DFT results

Formula  Symmetry  System  Theory  Remark  Result
HfCrP  Pnma, No. 62  dilute Zr dopant  DFT-r2SCAN  it replaces Hf; with a chemical potential of -1.66 eV for the replaced atom  heat of solution from its element -1.85 eV
ordered TiGe$_{0.25}$Si$_{1.75}$  P$\bar{1}$, No. 2  dilute In dopant  DFT-r2SCAN  it replaces Si; with a chemical potential of -0.05 eV for the replaced atom  heat of solution from its element 1.07 eV
β-Sn  -  dilute Ge dopant  DFT-r2SCAN  it replaces Sn  heat of solution from its element 0.49 eV; change of volume -8.7 Å³ per solute atom; strongest binding with a neighbouring vacancy 0.03 eV
L12 Ni$_3$Pt  Pm$\bar{3}$m, No. 221  dilute Co dopant  DFT-r2SCAN  it replaces Ni; with a chemical potential of -0.05 eV for the replaced atom  heat of solution from its element -0.13 eV
ScSbSe  P4/nmm, No. 129  dilute Si dopant  DFT-r2SCAN  it replaces Se; with a chemical potential of -1.79 eV for the replaced atom  heat of solution from its element 0.63 eV
YMg$_2$Cu$_9$  P6$_3$/mmc, No. 194  dilute P dopant  DFT-r2SCAN  it replaces Cu; with a chemical potential of -0.1 eV for the replaced atom  heat of solution from its element -1.26 eV
MnP-type NiSi  -  dilute Hf dopant  DFT-r2SCAN  it replaces Si; with a chemical potential of -0.31 eV for the replaced atom  heat of solution from its element 0.38 eV